First-principles data

| Compound | Symmetry | Method | Result | measured |
|---|---|---|---|---|
| Hg4SeTe3 | P-4m2 | Stillinger-Weber (force field) | elastic constant C44 18.53 GPa; Poisson's ratio (Hill average) 0.346; longitudinal speed of sound in a polycrystal 2.820 km/s; transverse speed of sound in a polycrystal 1.367 km/s; elastic Debye temperature 143.7 K | - |
| NiS | P42/mmc | PBEsol | elastic constant C44 9.39 GPa; Poisson's ratio (Hill average) 0.414; longitudinal speed of sound in a polycrystal 5.519 km/s; transverse speed of sound in a polycrystal 2.112 km/s; elastic Debye temperature 287.4 K | NiS (phase not stated): Debye temperature 287 K (calorimetric, from heat capacity near 40 K, apparently counted per formula unit rather than per atom) |
| TaW2Mo | F-43m, No. 216 | PBEsol | elastic constant C44 112.8 GPa; Drude plasma energy (mean over directions) 7.276 eV; resistivity times mean free path, ρλ (mean over directions) 8.334 10⁻¹⁶ Ω m²; Poisson's ratio (Hill average) 0.305; longitudinal speed of sound in a polycrystal 5.216 km/s; transverse speed of sound in a polycrystal 2.763 km/s | - |
| Cs2GeH6 | Fm-3m, No. 225 | LDA | elastic constant C44 8.85 GPa; Poisson's ratio (Hill average) 0.331; longitudinal speed of sound in a polycrystal 3.168 km/s; transverse speed of sound in a polycrystal 1.592 km/s; elastic Debye temperature 214.3 K | - |